crystal	symmetry	system	method	remark	CBM effective mass [m_e]	expt.
ordered YSc<sub>0.5</sub>In<sub>0.5</sub>N<sub>2</sub>	Cm	-1.5% uniaxial strain along [100]	DFT-PBE	-	0.38	-
VCoSi	F-43m	-2% biaxial strain in the (001) plane	DFT-PBE	-	0.28	-
titanium dioxide	Fm-3m	on the lattice of HfO2	rSCAN	-	1.03	unstrained TiO2 (anatase, I41/amd): electron mass = 1 m_e (smallest effective mass, slightly oxygen-deficient)
KLaTi<sub>2</sub>O<sub>6</sub>	Amm2	+2.4% shear strain between [001] and [100]	DFT-PBE	-	1.00	-
Y<sub>7</sub>AlN<sub>8</sub>	Cm	-	DFT-PBEsol	-	0.51	-
tetragonal PTO	P4mm	-3.6% biaxial strain in the (110) plane, other dimensions held	DFT (r2SCAN)	doubtful	0.80	-
GeSiO4	C2	-	DFT-PBEsol	-	0.61	-
Na2PtO3	Fddd	-	DFT (r2SCAN)	-	1.69	-
Ruddlesden–Popper Sr3Ti2O7	I4/mmm	-	AM05	-	0.58	-
Y3In5N8	Cmm2	+2.4% biaxial strain in the (001) plane	GLLB-SC	-	0.19	-
Ga<sub>2</sub>S<sub>2</sub>Te	I4<sub>1</sub>md	+3.6% biaxial strain in the (001) plane	DFT-PBEsol	doubtful	0.46	-
Ba<sub>2</sub>ScNbO<sub>6</sub>	Pmm2	+2.4% biaxial strain in the (010) plane, other dimensions held	rev-vdW-DF2	doubtful	1.18	-
GeSb<sub>2</sub>Se<sub>2</sub>Te<sub>2</sub>	-	atomically thin sheet, -1% uniaxial strain in its plane, at right angles to a shortest lattice vector	DFT (r2SCAN)	doubtful: the k-points may have missed a band edge, or a crossing of bands	0.20	-
tetragonal zirconium oxysulfide	P4/nmm	-	DFT (LDA)	-	0.39	-
Sr<sub>2</sub>HgGa<sub>2</sub>O<sub>6</sub>	R-3m	-	DFT-PBEsol	-	0.21	-
ordered Rb<sub>0.5</sub>Li<sub>0.5</sub>NbO<sub>3</sub>	R3	-	DFT-PBE	doubtful	2.18	-